HSE run on Ru3GaGe2 in P63/mmc, no. 194 (remark: doubtful: it includes the strain energy of another functional's geometry) finished: ΔE relative to the P6/mmm ordered structure (60% unlike pairs) = 105.4 meV atom⁻¹
r²SCAN run on Pd3InSn2 in P63/mmc, no. 194 (remark: doubtful) finished: ΔE relative to the P6/mmm ordered structure (60% unlike pairs) = 58.12 meV atom⁻¹